DFT results

crystal; space group; case; method; remark; result
4H-SiC; P63mc; Ge on Si's site next to interstitial H, 4H polytype, charge 0, spin 1/2, on the quasi-cubic site of Si, about Cs symmetry, nucleus: C with 3 Si at 1.87 to 1.90 Å, 1 Ge at 1.96 Å and 1 H at 2.11 Å, 2.11 Å from the atom with the most spin, mean of 2 alike; HSE06; this charge is never the stable one; "carbon-13 contact hyperfine coupling 21.1 MHz; anisotropic ¹³C HFC A_aniso (A∥ = A_iso + 2A_aniso) 3.82 MHz; local spin population from Voronoi analysis 0.035 electrons; s-projected spin magnetization within the atom's PAW sphere 0.004 electrons; spin-up minus spin-down p occupation in the atom's PAW sphere 0.017 electrons"
gas-phase reaction NbF5 → NbF4 + F; -; -; a collision-limit estimate on CCSD(T)//PBE0-D3(BJ) with Lindemann falloff; not checked against measurements; log10(k_max / s⁻¹) at 300 °C in 100 Pa N₂, with k_max an upper bound on the rate constant -28.7
Al in place of one Ir atom 0.3 Å below the Al/Ir-terminated IrAl(110) surface; -; -; RPBE on rescaled rev-vdW-DF2 geometries; the same calculation in rev-vdW-DF2 missed its lab check on pure metals; "Al_Ir defect formation energy with chemical potentials from solid Al and solid Ir 0.30 eV; solute segregation energy (zero at the corresponding site 4.4 Å deep, negative where this site is more stable) -1.50 eV"
low-density amorphous InGaZnO₄ (5.53 g/cm³); -; "In atom (with a share of the trapped electrons; neighbours O at 2.20, 2.24, 2.26 and 2.34 Å; nearest metal Zn at 2.70 Å; 3.88 Å from the defect) at interstitial H (charge -1; as a hydroxyl; nearest metals In at 2.5 Å, In at 2.7 Å, Ga at 2.9 Å, In at 3.0 Å and Ga at 3.0 Å)"; r²SCAN; "not checked against measurements; a learned potential made the glass; it may ionize in a larger cell; metals trap two of the electrons, and in HSE06 such forms are almost never as stable as charge +1; without the cell's charged background, about 0.2 eV higher per unit of positive charge; with the core hole its sign may differ"; "initial-state In 1s binding energy relative to the average for indium in the defect-free film 0.08 eV; defect-induced initial-state shift in the In 1s binding energy of the same atom 0.20 eV"
the reaction MoF5* + B* → MoF4* + BF* on Mo(110); -; -; RPBE//rev-vdW-DF2; this method puts whole depositions too far uphill; energy of reaction with all species adsorbed separately -1.00 eV
Sc/Ta co-substituted Pca2₁ Hf₀.₅Zr₀.₅O₂ (Sc on 6.25% of cation sites, Ta on 6.25% of cation sites); -; zero stress, one Hf₁₄Zr₁₄Sc₂Ta₂O₆₄ special quasirandom structure (SQS); r²SCAN+rVV10; -; "average low-frequency dielectric constant at constant strain 23.3; static dielectric constant for E ∥ a (long axis), clamped cell 20.4; ε_22(0), electronic plus ionic, at fixed strain 25.2; clamped static relative permittivity along the polar axis c 24.1"
Sc/Ta co-substituted Pca2₁ HfO₂ (Sc on 6.25% of cation sites, Ta on 6.25% of cation sites); -; zero stress, one Hf₂₈Sc₂Ta₂O₆₄ special quasirandom structure (SQS); r²SCAN; not checked against measurements; "B_H 216 GPa; arithmetic mean of the Voigt and Reuss shear moduli 116 GPa"
gaseous Rh(EtCp)2; -; name: bis(ethylcyclopentadienyl)rhodium; ωB97X-D3(BJ); -; "net atomic charge of rhodium in the Hirshfeld scheme 0.31 e; Hirshfeld charge on each ethylcyclopentadienyl ligand -0.15 e; Hirshfeld ρ_s(Rh) 0.63; Hirshfeld spin population on each ethylcyclopentadienyl ligand 0.18"
slab model of the orthorhombic Pca21 HfO₂ (101) surface (free-standing, 8 cation layers); -; c as the polar axis, biaxial strain of +1.5%, OH⁻/H⁺ adsorbed on the positive/negative polar surfaces, 1 each per 37 Å²; one-shot HSE06 on r²SCAN+rVV10 orbitals and geometries; "not checked against measurements; sensitive to the arrangement of H"; IE shift vs. bare film (from bulk E_v, avg. of both faces) 0.06 eV
bilayer of WSSe (S-W-Se from the bottom) on WSe2 sliding from AbA BcB to AbA CaC stacking; -; stacking listed bottom to top, anions in uppercase, layers strained to a common in-plane lattice constant; r²SCAN+rVV10; not checked against measurements; "interlayer binding energy (in AbA BcB stacking) 21.82 meV/Å²; sliding barrier (out of AbA BcB stacking) 17.76 meV per unit cell; sliding barrier per area (out of AbA BcB stacking) 1.920 meV/Å²; energy barrier along the sliding pathway from the AbA CaC-stacked structure 12.12 meV per unit cell; peak interlayer shear stress (out of AbA BcB stacking) 493 MPa"
Al(CH₃CH(CH₂)CH₃)Cl₂* on Al/Rh-terminated RhAl(110); -; -; rev-vdW-DF2; this method missed its lab check on binding energies; "harmonic ΔG_ads at 200 °C, 10 Pa -0.66 eV; harmonic ΔG_ads at 300 °C, 10 Pa -0.38 eV; harmonic ΔG_ads at 400 °C, 10 Pa -0.10 eV"
ZnTe; F-43m; P_{Zn}; r²SCAN+rVV10; -; "nearest-neighbour P–Zn distance, charge state -2 2.37 Å; distance of the P atom from the lattice site, charge -2 1.46 Å; nearest-neighbour P–Zn distance, charge state -3 2.29 Å; distance of the P atom from the lattice site, charge -3 1.69 Å"
GaN(10-10) slab with a single H adsorbed on every top-layer N and a single NH₂ on every top-layer Ga; -; band of the bend of NH bonded to three Ga (12 modes per cell), A_cell = 1.0 nm²; rev-vdW-DF2; -; harmonic vibrational frequency (intensity-weighted average) 993 cm-1
initially bare Ge(100), with buckled dimers (p(2×2)), after adsorbing 12.5 N per nm²; -; reaction N(g) → N(surface), 1.28 nm² cell; HSE06//r²SCAN+rVV10; "r2SCAN+rVV10 missed its lab check on metals; a rebuilt layer, which a real surface needn't reach"; mean differential reaction energy over the range from zero to this coverage -4.65 eV
perovskite-type BaTiO₃; -; (110) film, +2% biaxial epitaxial strain, Cm phase, a_pc ≤ b_pc; LDA; "the same calculation in r2SCAN+rVV10 missed its lab check; the cell is polar, so this may be a frozen ferroelectric's response; r2SCAN+rVV10 missed a lab check of how strain shifts anatase's soft mode"; "soft-mode frequency along the a axis 151 cm-1; soft-mode frequency along the b axis 151 cm-1; soft-mode frequency along the c axis 151 cm-1; fractional soft-mode contribution to ε_ion along a 0.13; soft-mode fraction of the ionic dielectric tensor component ε_ion,bb 0.13; fraction of the c-axis ionic permittivity due to the soft mode 0.11"
gas-phase reaction HfCp2(OEt)2 → HfCp2(OEt) + OEt; -; -; ωB97M(2)//PBE0-D3(BJ); not checked against measurements; DH_298 (bond dissociation enthalpy) 425.1 kJ/mol
molecular O₂ trapped interstitially in an amorphous In/Ga/Zn oxide, In:Ga:Zn = 2:1:1; -; at a site beside a void where it rests at charge 0 as a triplet O2 molecule, with O bonded to In at 2.54 Å, In at 2.57 Å, and O bonded to no metal; HSE06; "a learned potential made the glass; not checked against measurements, and a related check on crystals missed; one site in one model"; (0/-) acceptor level below the conduction band 0.93 eV
cubic rocksalt (B1) AlN with 33.3% erbium substitution on the cation sublattice; -; zero stress, one Al₃₂Er₁₆N₄₈ special quasirandom structure (SQS); HSE06 on r²SCAN+rVV10 geometries; "not checked against measurements; 4f levels left out"; "valence band edge relative to the wurtzite VBM, with levels aligned at the anions 0.79 eV; LUMO level relative to the wurtzite phase's LUMO, aligned at the anions -0.42 eV"
gas-phase reaction W(OMe)5 → WH(OMe)4 + HCHO; -; -; ωB97M-V//PBE0-D3(BJ); not checked against measurements; "ΔH_298K for the reaction 193.1 kJ/mol; ΔG (298 K, 1 bar) 145 kJ/mol; ΔG (500 K, 1 bar) 111 kJ/mol; ΔG (700 K, 1 bar) 77 kJ/mol"
gaseous AuCl(NH3); -; name: amminechlorogold; PBE0-D3(BJ)//ωB97X-D3(BJ); not checked against measurements; "VIE 9.04 eV; adiabatic ionisation energy 8.98 eV; VEA 0.46 eV; adiabatic EA (anion relaxes to weakly associated fragments) 0.42 eV; anion VDE (anion is a weakly bound complex of fragments) 2.59 eV"
inward diffusion of H at the W(110) surface; -; the most weakly bound atom of an adsorbed layer of 15.8 H atoms/nm² (9 per cell), with the others left on the surface, from its most stable site on the surface to that up to 2.15 Å deep; BEEF-vdW on rescaled rev-vdW-DF2 geometries; "not checked against measurements; the saddle leads to a state with another adatom moved"; overall barrier height excluding zero-point energy 1.31 eV
gas-phase dissociative ionization e⁻ + NiCl2(NMe3) → NiCl2 + NMe3⁺ + 2 e⁻; -; -; B2GP-PLYP-D3(BJ)//ωB97X-D3(BJ); not checked against measurements; thermochemical threshold at 0 K 9.19 eV
Os; P6₃/mmc; freestanding 0.71-nm-thick (10-10)-oriented thin film, thickness 6 atomic layers, two Os-terminated surfaces, each cut 0.79 Å above the underlying layer, T = 300 K, I ∥ [0001]; RPBE on rescaled r²SCAN geometries; "not checked against measurements; functionals differ widely on its moments"; "width-normalised ballistic conductance for a chemical potential shift of -0.2 eV 10.9 G₀/nm; width-normalised ballistic conductance for a chemical potential shift of -0.1 eV 12.1 G₀/nm; width-normalised ballistic conductance for a chemical potential shift of +0.1 eV 11.4 G₀/nm; width-normalised ballistic conductance for a chemical potential shift of +0.2 eV 10.6 G₀/nm"
Mo_Ta substitutional defect in amorphous TaN; -; avg. over sites; RPBE on r²SCAN geometries; "not checked against measurements; a learned potential made the glass; some hops don't start from their lowest state; some hops differ from the host atom's; sites were chosen for an easy hop of the host's atom"; impurity–vacancy binding energy with a neighboring V_Ta (positive values mean attraction) -0.27 eV